Computed values

Q: What does HSE06 on r2SCAN+rVV10 geometries give for tetragonal (P42/nmc) Hf0.5Zr0.5O2 with Ta on 6.25% of the cation sites and N on 3.12% of the anion sites (stress-free, one quasi-random Hf15Zr15Ta2O62N2 cell) (remark: not checked against measurements)?
A: The highest filled level relative to the polar Pca21 phase's (aligned at the anions) is -0.14 eV and the lowest empty level relative to the polar Pca21 phase's (aligned at the anions) is 0.20 eV.